Simulation summary

Calculations on an N atom (in C6H18N3O3Sn; bonded to 2 C and Sn; accepting an H bond from O; one of 3 alike) of the adsorbed product of the step O-Sn(NMe2)3* + O3 → O-Sn(NMe2)2(NMeCH2-OOOH)* (earlier: Sn(NMe2)4 binds at O-H and loses NMe2 as HNMe2) on SiO2(101) (α-cristobalite, single SiOH: 4.9 nm⁻²) (coverage 0.61 per nm²) with PBEsol ΔSCF on r2SCAN+rVV10 geometries (remark: its lab check passed, but had no case like this; the product may have lower forms) yield a BE(N 1s) relative to E_vac of the surface prior to adsorption (single-line experimental calibration) of 404.70 eV.
With HSE06 ΔSCF on r2SCAN+rVV10 geometries, we obtain for an N atom (in C6H23HfN6Ti; bonded to 2 H and Hf; accepting an H bond from N) of the adsorbed product of the step Hf-N-H* + Ti(NMe2)4 → Hf-N-Ti(NMe2)3* + HNMe2 (earlier: HfCl4 binds at N-H and loses Cl as HCl, then NH3 replaces the grafted group's Cl with NH2, releasing HCl (three times)) on Si3N4(0001) (β phase, NH2: 6.0 nm⁻², NH: 6.0 nm⁻²) (coverage 0.67 per nm²) (remark: its lab check passed, but had no case like this; the product may have lower forms) a BE(N 1s) relative to E_vac of the surface prior to adsorption (single-line experimental calibration) of 400.87 eV and a nitrogen 1s core-electron binding energy shift (ΔCEBE) from the same level in the substrate of 0.43 eV.